{"formula": "Tl5Pb3Cl12", "sg": "P-62m", "xc": "r2SCAN+rVV10", "V/N [Å^3/atom]": 29.8}
{"formula": "FrBiO2", "sg": "C2/c", "xc": "r2SCAN+rVV10", "formation energy [eV per atom]": -1.46}
{"formula": "Ac3Re2O10", "sg": "C2/m", "xc": "r²SCAN", "mean Bader effective charge QB of Ac [e]": 2.36, "mean Bader effective charge QB of Re [e]": 2.58, "mean Bader effective charge QB of O [e]": -1.22}
{"formula": "La4YSn3", "sg": "I4/mcm", "xc": "r²SCAN", "elastic stiffness C11 [GPa]": 102, "elastic stiffness C12 [GPa]": 35.1, "elastic stiffness C13 [GPa]": 28.6, "elastic stiffness C33 [GPa]": 73.7, "elastic stiffness C44 [GPa]": 13.3, "elastic stiffness C66 [GPa]": 18.1}
{"formula": "Sr2Ga5Ge3", "sg": "P-4m2", "xc": "r²SCAN", "electric field gradient (EFG) Vzz at strontium nuclei [×10²¹ V/m²]": -0.08, "asymmetry parameter of the electric field gradient at Sr": 0.58, "Sr quadrupolar coupling magnitude [MHz]": 0.624, "highest ν_NQR(Sr) [MHz]": 0.101}
{"formula": "LaMg6Zn6", "sg": "Immm", "xc": "r²SCAN", "Drude plasma frequency [eV]": 4.76, "root-mean-square Fermi velocity [×10⁵ m/s]": 7.97, "ρ·λ [×10⁻¹⁶ Ω m²]": 18.7, "minimum unscreened plasma frequency [eV]": 3.74, "Drude plasma energy (maximum over directions) [eV]": 5.95, "resistivity–mean free path product along the best axis [×10⁻¹⁶ Ω m²]": 12.7}
{"formula": "Cs2La2US6", "sg": "C2/m", "xc": "r2SCAN+rVV10", "electric field gradient (EFG) Vzz at cesium nuclei [×10²¹ V/m²]": -11.1, "asymmetry parameter of the electric field gradient at Cs": 0.11, "Cs quadrupolar coupling magnitude [MHz]": 0.917, "highest ν_NQR(Cs) [MHz]": 0.196, "electric field gradient (EFG) Vzz at lanthanum nuclei [×10²¹ V/m²]": 8.42, "asymmetry parameter of the electric field gradient at La": 0.02}
{"formula": "La3Ni4Sn2", "sg": "C2/m", "xc": "r²SCAN", "remark": "metallic, and in good metals electrons carry most of the heat", "B/G ratio": 3.53, "longitudinal speed of sound [km/s]": 3.84, "transverse speed of sound [km/s]": 1.74, "average speed of sound [km/s]": 1.96, "T_Debye [K]": 210, "κ_min [W m⁻¹ K⁻¹]": 0.53}